Computed values

| crystal | symmetry | case | method | remark | result | experiment |
|---|---|---|---|---|---|---|
| AlP | F-43m | on the lattice of AlAs | GW (G0W0@LDA) | - | calculated direct gap E$_g$,dir 2.983 eV | unstrained AlP (F-43m): smallest direct gap = 3.6 eV (298 K, at zone centre) |
| SnMg$_2$GeO$_6$ | R3, rhombohedral | - | rigid-ion Morse (force field) | without LO-TO splitting | ω$_{max}$(Γ) 805 cm⁻¹ | - |
| Nb$_2$Sr$_4$O$_9$ | P$\bar{3}$m1, trigonal | - | PBE | - | calculated band gap 3.04 eV | - |
| GaScY$_2$Ba$_4$Se$_{10}$ | Cm, monoclinic | - | optB88-vdW | doubtful | conduction-band effective mass 0.47 m_0 | - |
| CoNi | Pm-3m | - | AM05 | - | electronic DOS in a window of about ±0.2 eV centered on the Fermi energy 1.855 states/eV per atom; average electron speed at the Fermi level 2.112 10⁵ m/s; spin polarization near the Fermi level -79.46 %; maximum local spin moment 1.635 Bohr magnetons | CoNi (Fm-3m): ordered moment = 1.8 μB (for Co, neutron diffraction) |
| Hf$_2$LaKO$_6$ | Pmm2, orthorhombic | - | PBE+U | - | calculated direct gap E$_g$,dir 3.732 eV | - |
| fluorite-type NiSi$_2$ | - | +1.2% [001] uniaxial strain | GFN1-xTB (tight binding) | - | strain energy E$_s$ -0.237 meV atom⁻¹; σ (uniaxial, tension positive) -0.256 GPa | - |
| AlMo$_2$C MAX phase | - | at 3 GPa | LDA | - | electronic DOS in a window of about ±0.2 eV centered on the Fermi energy 0.500 states/eV per atom | - |
| Zn$_5$HgSe$_6$ | Pm, monoclinic | (001) plane strained biaxially by +2%, remaining dimensions unchanged | HSE06@PBE | - | calculated band gap 1.49 eV | - |
| NiPt$_3$GeSi$_3$ | Pm, monoclinic | - | MACE-MPA-0 (machine-learned potential) | - | atomic volume 14.9 Å³/atom | - |
| WMo3N4 | C2/m | +0.75% biaxial strain in the (001) plane | PET-OMAD-S (machine-learned potential) | - | atomic volume 9.9 Å³/atom | - |
| SnSiO$_4$ | P2, monoclinic | -1% [010] uniaxial strain | PBEsol+D3 | - | conduction-band effective mass 0.46 m_0 | - |
| TiNiSi4 | Amm2 | - | SevenNet-l3i5 (machine-learned potential) | - | formation energy -0.31 eV/atom | - |
| SnRb$_4$O$_4$ | P$\bar{1}$, triclinic | - | PBE | doubtful | directionally averaged hole effective mass (harmonic mean) 3.306 m_0 | - |
| Y2Al3BN6 | P3m1 | - | PBE | - | directionally averaged hole effective mass (harmonic mean) 0.938 m_0 | - |
| Ti3Co3Ge2Si | P-6 | +2% biaxial strain in the (0001) plane, other dimensions held | PBE | - | electronic DOS in a window of about ±0.2 eV centered on the Fermi energy 0.858 states/eV per atom | - |